Calculated properties

Calculations on a Pd-for-Ni substitution in NiIr9Fe2 in P4/mmm, no. 123 (1 out of 4) with mBEEF (remark: doubtful: it includes the strain energy of another functional's geometry) yield a substitutional energy of -3.24 eV. Calculations on a Nb-for-Zr substitution (site 3 of 3) in Zr5HfN5 in P-1, no. 2 (1 out of 15) with HSE06 yield a substitutional energy of 1.16 eV. With SCAN+rVV10, we obtain for an As-for-Te substitution (site 2 of 5) in ordered Ga1.5Al0.5Se0.5Te2.5 in Cm, no. 8 (1 out of 15) (remark: doubtful: it includes the strain energy of another functional's geometry) a substitutional energy of 0.59 eV. Calculations on Se substituting for W in WP2 in Cmc21 (1 in 12) with r2SCAN+rVV10+SOC yield a substitutional energy of 3.92 eV. Calculations on an Au-for-Mo substitution in MoP (molybdenum phosphide) in P3m1, no. 156 (1 out of 18) with HSE06 (remark: doubtful) yield a substitutional energy of 3.86 eV. With r2SCAN, we obtain for a Co-for-Rh substitution (site 4 of 5) in Rh10GeAs4 in C2/m, no. 12 (1 out of 30) a substitutional energy of 1.16 eV. Calculations on B substituting for Te (3-fold site) in Mo3Te4 in R-3 (1 in 16) with r2SCAN+SOC yield a substitutional energy of 2.99 eV. With SG4, we obtain for Hg substituting for Ga in BaGaAl in P4/nmm (1 in 8) a substitutional energy of 0.20 eV.